Ti4NbWAl6 [C2/m, monoclinic] by HSE06 → lowest Γ-point phonon frequency excluding acoustic modes (imaginary reported as negative) 35.65 cm-1
MnSbO2I [P21/m, monoclinic] by r2SCAN (remark: not the ground state) → lowest Γ-point phonon frequency excluding acoustic modes (imaginary reported as negative) 39.68 cm-1